The reaction Si-CH3 + H2S → Si-SH + CH4 of one molecule with one Si-CH3 bond in hydrogenated amorphous silicon carbonitride (SiCN:H) with 39% H (modelled as Si36N22C28H54) (mean over 3 typical bonds) was studied in r2SCAN on r2SCAN+rVV10 geometries (remark: barely checked against measurements; the glass is a bond-switching model; probably about 0.2 eV too low, to judge by coupled cluster on molecules), where its transition-state energy relative to the gas-phase molecule and pristine glass equals 2.35 eV and its E_TS − E(lowest state of the molecule beside the bond) equals 2.38 eV.

Within r²SCAN, the F-P pair (F(C)–P(C)) in 4H-carborundum (lowest-energy structure taken separately for each charge) (remark: not checked against measurements) is found to have a (2+/1+) level relative to the valence band maximum of 1.96 eV, a pressure coefficient of ε(+2/+1) − E_V of 10 meV/GPa and a linear pressure coefficient of E_CBM − ε(+2/+1) of -8 meV/GPa.

A Co substitutional on Zr in monoclinic zirconium(IV) oxide (P21/c, #14) was studied in r2SCAN with HSE06 band edges (remark: this method missed its lab check on levels), where its ZPL (e⁻ capture at q = -1) equals 2.80 eV, its lattice relaxation energy for electron capture by the -1 charge state equals 0.95 eV, its mean energy of the phonons coupled to electron capture by a center of charge -1 equals 59 meV, its lower limit of the Huang-Rhys parameter for electron capture at q = -1 equals 16.1, its classical electron capture barrier ΔE_b (initial charge -1) equals 0.89 eV and its emission FWHM at room temperature for electron capture in charge state -1 equals 0.62 eV.

A Ga atom (bonded to 4 O; 2.80 Å from the defect) at interstitial H (charge +1; as a hydroxyl; nearest metals In at 2.6 Å, In at 2.6 Å, Ga at 2.8 Å, Zn at 3.1 Å and In at 3.1 Å) in amorphous InGaZnO4 of low density (5.53 g/cm³) was studied in HSE06 on r2SCAN geometries (remark: such values missed their lab check; a learned potential made the glass; includes a lasting rearrangement of the glass), where its quadrupole interaction constant C_Q of the ⁷¹Ga nucleus equals -20.9 MHz.

Within r²SCAN, wz-GaN:Zn,Hf with 25% Zn and 25% Hf as percentages of all cation sites (zero stress, single Ga24Zn12Hf12N48 SQS, homogeneous polarization switching via the nonpolar h-BN-like phase) (remark: the same calculation in r2SCAN+rVV10 missed its lab check; real films switch at far lower fields) is found to have an intrinsic coercive field from max. dE/dP along the path, forward switching of 17.5 MV/cm and an intrinsic coercive field from max. dE/dP along the path, backward switching of 18.5 MV/cm.

The band of the Sb-H stretch of SbH2 bonded to Si (2 modes per cell) at the reacting site after the step SbH3(g) → SbH2* + H* (at two bonded surface atoms (bare Si and bare Si)) on otherwise H-covered Si(110) (1.3 nm² cell) was studied in GGA-PBEsol (remark: the product may have lower forms), where its average interatomic distance in the bonds that stretch equals 1.736 angstrom.

A Zn atom (bonded to 3 O; to 4 O without the defect; 2.32 Å from the defect) at an O vacancy holding one H (charge -1; as H on metal; the missing O was bonded to 1 Ga and 3 Zn; nearest metals Zn at 1.7 Å, Zn at 1.8 Å, Zn at 2.3 Å, Ga at 2.8 Å and In at 3.5 Å) in amorphous In-Ga-Zn oxide (In:Ga:Zn = 1:2:1) was studied in r²SCAN (remark: not checked against measurements; a learned potential made the glass; metals trap two of the electrons, and in HSE06 such forms are almost never as stable as charge +1; without the cell's charged background, about 0.2 eV higher per unit of positive charge; with the core hole its sign may differ), where its Zn 1s binding energy shift in the initial-state approximation, relative to the Zn mean in the pristine film equals 0.77 eV and its initial-state Zn 1s core-level binding energy shift relative to the same atom in the defect-free structure equals 0.79 eV.

iron atom replacing molybdenum in a free-standing 2H-MoTe2 monolayer was studied in HSE (remark: such sites, shapes and spins missed their lab check), where its shortest Fe–Te bond length, charge state +2 equals 2.65 angstrom, its net atomic charge of Fe from Bader analysis, charge state +2 equals 0.52 e, its shortest Fe–Te bond length, charge state +1 equals 2.62 angstrom, its net atomic charge of Fe from Bader analysis, charge state +1 equals 0.49 e, its shortest Fe–Te bond length, charge state 0 equals 2.62 angstrom and its net atomic charge of Fe from Bader analysis, charge state 0 equals 0.53 e.

Within optB88-vdW//r2SCAN+rVV10, the reaction [C5H7O2]* + HfCp(NMe2)3 → NMe2* + [C5H7O2]Hf(C5H5)(NMe2)2* (HfCp(NMe2)3 = (cyclopentadienyl)tris(dimethylamido)hafnium) at a full inhibitor layer of acetylacetone (enol) (bound by Hacac → C5H7O2* + ½ H2; 2.7 per nm²), less one molecule per cell, on bare (111) face of copper (simulation cell cross-section 1.48 nm²) (remark: not checked against measurements; a product has no bond to the surface, and might desorb) is found to have an E(adsorbed products) − E(separated reactants) of -1.85 eV.

Within r2SCAN+rVV10, polar orthorhombic (Pca21) HfO2 with Y on 6.25% of the cation sites and compensating vacancies on 1.56% of the O sites ((111) film at 0% biaxial strain, one quasi-random Hf30Y2O63 cell) is found to have a cell volume divided by the number of cation sites of 33.51 Å3, a mean anion polar displacement (fluorite reference) of 0.272 angstrom and a mean in-plane stress (tensile positive) of 0.2 GPa.

The reaction O-H* + Ru(tmm)(CO)3 → O-Ru(CO)3(tmm·H)* (Ru(tmm)(CO)3 = tricarbonyl(trimethylenemethane)ruthenium) at a full inhibitor layer of butyltrihydroxysilane (bound by Si(nBu)(OH)3 → SiC4H11O3* + H*; 2.8 per nm²) on methyl-functionalized amorphous SiO2 (model of SiOCH) with 2.8 Si-CH3/nm² and 1.4 OH/nm² (simulation cell cross-section 1.45 nm²) was studied in ωB97M-V//r2SCAN+rVV10 (remark: not checked against measurements; from a constrained structure, not a true saddle; one patch of a glass that a learned potential made; the slab may have a lower form; the true top may be higher), where its apparent activation energy relative to the separated reactants equals 1.53 eV, its activation barrier from the adsorbed state equals 2.20 eV and its inhibitor-induced shift in transition-state energy (inhibited minus uninhibited surface, each at its best site) equals 0.90 eV.

Within r²SCAN, vacancy-compensated Sr-doped Pca2₁ HfO2, Sr on 3.12% of cation sites and vacancies on 1.56% of O sites (+3% biaxial strain relative to the polar phase's (001) plane, lowest-energy orientation for this phase, one Hf31SrO63 SQS cell) (remark: not checked against measurements) is found to have a theoretical bandgap (counting any defect levels) of 4.36 eV.

Within PBE0-D3(BJ)/SMD//B3LYP-D4 with no outer waters and a literature proton hydration energy, the deprotonation of C6H14NO4⁺ to C6H13NO4 and H⁺ in aqueous solution (ligand, in any protonation state: bicinate) (remark: the same calculation in ωB97M-V/SMD missed its lab check; the method's mean absolute error on like measurements is 3.8 log units) is found to have a pKa value at 25 °C of 1.3.

Within DFT-LDA, a bilayer of WSSe (Se-W-S from the bottom) on WSSe (S-W-Se from the bottom) in AbA BcB stacking (sites lettered from the bottom, anions in capitals, doped by two symmetric gates, carriers at 300 K, atoms held fixed, steps are vacuum above minus below, each extrapolated to the plane midway between the outermost atoms) (remark: the same calculation in r2SCAN+rVV10 missed its lab check) is found to have a potential jump when doped with 3×10¹³ h⁺/cm² of -27.4 mV, a potential jump when doped with 1×10¹³ h⁺/cm² of -40.2 mV, a potential jump when doped with 0.3×10¹³ h⁺/cm² of -46.2 mV, a potential step at charge neutrality of -49.1 mV, a potential step at an electron density of 0.3×10¹³ cm⁻² of -45.8 mV and a potential step at an electron density of 1×10¹³ cm⁻² of -38.8 mV.

Within HSE, Ta on Al's site in In3AlAs4 (P-43m) (an ordered alloy) is found to have a d_min(Ta–As), q = +2 of 2.49 angstrom, an off-center displacement of Ta (charge state +2) of 0.01 angstrom, a d_min(Ta–As), q = +1 of 2.52 angstrom and an off-center displacement of Ta (charge state +1) of 0.01 angstrom.

The reaction [C6H7N]* + MoCl5 → [C6H7N]·MoCl5 at a full inhibitor layer of aniline (bound by aniline → C6H6N* + H*; 1.7 per nm²) on pristine amorphous HfO2 (simulation cell cross-section 1.19 nm²) was studied in r2SCAN+rVV10 (remark: one patch of a glass that a learned potential made), where its atoms-in-molecules (AIM) charge of the reacting Hf atom at the transition state equals 2.65 e, its atoms-in-molecules (AIM) charge of the reacting N atom at the transition state equals -1.26 e and its atoms-in-molecules (AIM) charge of the reacting Mo atom at the transition state equals 1.97 e.

Within PBEsol (partly with r2SCAN force constants) + T-matrix and Boltzmann transport, F at an interstitial site in wurtzite beryllium monoxide (defects of charge -1 at 1×10²⁰ cm⁻³, no scattering by free electrons or holes, mean over crystal directions) (remark: the same calculation in r2SCAN missed its lab check on dopants that give free carriers; the defect's scattering is probably a little low) is found to have a κ_ph at T = 200 K of 224 W m⁻¹ K⁻¹, a κ_ph at T = 400 K of 121 W m⁻¹ K⁻¹ and a κ_ph at T = 600 K of 88.3 W m⁻¹ K⁻¹.

the gas-phase dissociation FeCl(CO) → FeCl + CO was studied in r2SCAN-D4//ωB97X-D3(BJ) (remark: not checked against measurements; a ground state's spin is unsure), where its bond dissociation energy at 0 K equals 2.13 eV.

Within harmonic transition-state theory on r2SCAN+rVV10//rev-vdW-DF2, the reaction Ru(CH3C(CH)C(CH2)CH3)(CO)3* → Ru(CO)3* + CH3C(CH)C(CH2)CH3* on Ru(0001) (remark: the same calculation in rev-vdW-DF2 missed its lab check on barriers) is found to have a log10(k_f/s⁻¹) at 200 °C of 11.4, a log10(k_f/s⁻¹) at 300 °C of 11.6, a log10(k_f/s⁻¹) at 400 °C of 11.8 and a log10 of the reverse reaction rate per site in s⁻¹ at unit coverages and 300 °C of 6.3.

MoCl5 adsorbed on a full inhibitor layer of pyrrole (bound by pyrrole + OH* → C4H4N* + H2O; 2.7 per nm²) on amorphous Al2O3 with 7.2 OH per nm² (1.11 nm² cell, gas at 10 Pa) was studied in transition-state theory on rev-vdW-DF2//r2SCAN+rVV10 (remark: not checked against measurements; one patch of a glass that a learned potential made; the slab has a lower form; with estimated vibrations), where its log10 of the fractional coverage of physisorbed or chemisorbed intact molecules in equilibrium with the gas at 400 °C, not counting reactions equals -6.8.

the transition state of the gas-phase protolysis MoO2I2 + CH3OH → MoO2(CH3O)I + HI (singlet path) was studied in ωB97X-D3(BJ), where its magnitude of the imaginary wavenumber equals 764 cm-1 and its Σq_Hirshfeld (atoms of reactant 1) equals -0.04 e.

Within PBEsol on HSE06 geometries, an O vacancy (charge +2; 3.1 Å into the amorphous SiO2 from the interface; nearest its centre are O at 1.3 Å, O at 2.0 Å and Si at 2.2 Å) in a stack of amorphous HfO2 on amorphous SiO2 (remark: atoms' shifts narrowly missed their lab check; one small model of the interface; includes a wider rearrangement of the stack) is found to have a defect-induced initial-state O 1s core-level shift for one atom 3.5 Å from the defect center of 1.59 eV, a defect-induced initial-state Si 2p core-level shift for one atom 3.5 Å from the defect center of 0.85 eV, a defect-induced initial-state O 1s core-level shift for one atom 3.6 Å from the defect center of 0.56 eV, an initial-state contribution to the defect-induced O 1s binding-energy shift ΔE_B of an individual atom 3.7 Å from the defect center (algebraically lower of 2 distinct shifts at that distance) of 0.36 eV and a defect-induced O 1s XPS binding energy shift in the initial-state approximation for the one atom of the higher-valued of 2 types located 3.7 Å from the center of the defect of 0.70 eV.

Within CCSD(T)//ωB97X-D3(BJ), the gas-phase electron-impact dissociative ionization e + NbO2Cl → NbO2⁺ + Cl + 2e (remark: not checked against measurements; some of this molecule's thresholds have a large triples correction) is found to have a thermochemical onset at 0 K of 12.46 eV.

initially bare AlN(10-10), after replacing 3.2 N per nm² by 3 F each (0.93 nm² cell) was studied in r2SCAN+rVV10, where its E_vac(modified) − E_vac(unmodified), each relative to the potential deep in the slab equals 3.55 eV.